Simulation summary

Compound & System & Functional & Remark & Coverage-induced shift of the proposed path's energy maximum (vs. clean surface, gas-phase reference) [eV] \\
\hline
bond cleavage in N2O* yielding N2* and O* on the (111) facet of Rh after preadsorption of 1.9 C5H4Et per nm² & in-plane cell area 1.57 nm² & RPBE//rev-vdW-DF2 & no saddle was found on the path; the clean surface's cell may differ in width; the top lies below the separated reactants or products & -0.13 \\